Computed values

formula	space group	case	method	E_rel (reference: Cm ordering, 56% unlike pairs) [meV atom⁻¹]
MgZnO₂	Cm	Cm ordered phase, 44% dissimilar pairs	RPBE	2.282
GaAlSb₂	Cm	Cm ordered phase, 39% dissimilar pairs	PBE	-0.718